According to r2SCAN, Ir2 Ni1 Rh2 [#71] has an imaginary part of the interband dielectric function at 0.5 eV of 212, an imaginary part of the interband dielectric function at 0.75 eV of 141, an imaginary part of the interband dielectric function at 1 eV of 97, an imaginary part of the interband dielectric function at 1.25 eV of 62, an imaginary part of the interband dielectric function at 1.5 eV of 49 and an imaginary part of the interband dielectric function at 2 eV of 36.
At the r2SCAN+rVV10 level, Ca1 O2 Y2 [#139] shows an Y–O nearest-neighbor distance of 2.22 angstrom and a minimum Ca–Ca interatomic distance of 3.90 angstrom.
According to r2SCAN, Fe5 Gd1 P3 [#62] has a gadolinium 5d density of states at the Fermi energy per eV per gadolinium atom of 0.29, a gadolinium 4f density of states at the Fermi energy per eV per gadolinium atom of 0.052, an iron 3d density of states at the Fermi energy per eV per iron atom of 0.63 and a phosphorus 3p density of states at the Fermi energy per eV per phosphorus atom of 0.15.
At the r2SCAN shifted to the HSE06 gap level, Ca1 H6 K1 La1 [#174] shows a n(E ⊥ c) at 589 nm of 2.03 and an index of refraction for c-polarized light (589 nm) of 2.05.
At the r2SCAN+rVV10 level, Br4 Pu1 Tl1 [#12] shows an atomic volume of 36 Å³ per atom.
According to r2SCAN with spin–orbit coupling, Co5 Fe1 Hf6 [#71] has a local orbital moment on Fe for spin quantisation along the a axis of 0.021 Bohr magnetons and a local orbital moment on Fe for spin quantisation along the c axis of 0.021 Bohr magnetons.
According to r2SCAN, Au1 Ca1 La1 Pt1 [#216] has an imaginary part of the interband dielectric function at 3 eV of 9.1 and an imaginary part of the interband dielectric function at 5 eV of 9.1.
At the r2SCAN level, CaHfTeO6 [P-31c] shows a bulk modulus of 106 GPa.